Computed values

r2SCAN run on interstitial O at the Σ3 (111)[1-10] symmetric tilt grain boundary in fluorite NiSi2, most stable site, one solute atom per 0.88 nm² finished: shortest O-Si distance from the solute = 1.59 Å, Bader charge of the O solute = -1.71 e, Voronoi volume of the O solute = 19.2 Å³